DFT results

* Ti8AlBi2 in C2/m: r2SCAN mean Bader atomic volume of titanium 15.3 Å^3, mean Bader atomic volume of aluminum 21.3 Å^3, mean Bader atomic volume of bismuth 31.0 Å^3
* CsCuCm$_{2}$S$_{4}$ in Cmcm: r2SCAN+rVV10 mean Bader atomic volume of cesium 33.0 Å^3, mean Bader atomic volume of copper 13.5 Å^3, mean Bader volume per curium atom 19.8 Å^3, mean Bader atomic volume of sulfur 28.3 Å^3
* ErAu$_{3}$ in Pmmn: r2SCAN mean Bader atomic volume of erbium 14.0 Å^3, mean Bader atomic volume of gold 21.1 Å^3
* Rb2Na2IrO4 in P21/c: r2SCAN mean Bader atomic volume of rubidium 24.9 Å^3, mean Bader atomic volume of sodium 8.3 Å^3, mean Bader atomic volume of iridium 21.1 Å^3, mean Bader atomic volume of oxygen 16.1 Å^3
* BaNi$_{2}$AsP in I4mm: r2SCAN mean Bader atomic volume of barium 25.6 Å^3, mean Bader atomic volume of nickel 12.8 Å^3, mean Bader atomic volume of arsenic 23.4 Å^3, mean Bader atomic volume of phosphorus 21.3 Å^3
* LuPd$_{2}$Si$_{2}$ in I4/mmm: r2SCAN mean Bader atomic volume of lutetium 14.7 Å^3, mean Bader atomic volume of palladium 18.5 Å^3, mean Bader atomic volume of silicon 15.4 Å^3
* InCu2Tm in Fm-3m, cubic: r2SCAN mean Bader atomic volume of thulium 14.9 Å^3, mean Bader atomic volume of copper 16.8 Å^3, mean Bader atomic volume of indium 20.7 Å^3
* Mg$_{3}$FeO$_{4}$ in P2$_{1}$/m: r2SCAN+U mean Bader atomic volume of magnesium 4.5 Å^3, mean Bader atomic volume of iron 9.2 Å^3, mean Bader atomic volume of oxygen 13.5 Å^3